Task: estimate the PBEsol ΔSCF on r2SCAN+rVV10 geometries result for a surface Cu atom (bonded to 9 Cu, and to N of the adsorbate; level with the adsorbate-free surface's top heavy atom) beside intact adsorbed Co(CO)3(NO) on pristine copper (111) substrate (1.14 nm⁻² coverage) (remark: its lab check passed, but had no case like this).
Answer: Cu 2p3/2 binding energy (referenced to the Fermi level, calibrated to one measured line) 932.69 eV and Cu 2p3/2 binding energy shift relative to the substrate peak -0.12 eV